{"formula": "initially bare Mo(110), after adsorbing 3.6 H per nm²", "case": "0.84 nm² cell", "xc": "r2SCAN+rVV10", "remark": "from a provisional projection", "mean H-Mo ICOHP (added H bonded to 3 Mo) [eV]": -1.59, "mean H-Mo bond order ICOBI (added H bonded to 3 Mo)": 0.23}